[r²SCAN] Σ5 (210)[001] symmetric tilt coincidence-site-lattice boundary in CsCl-type RuAl with Ru occupying the Al site, one antisite atom per 1.19 nm² (remark: not checked against measurements): energy of the solute at its most stable segregation site minus that on a substitutional site in bulk RuAl = -0.53 eV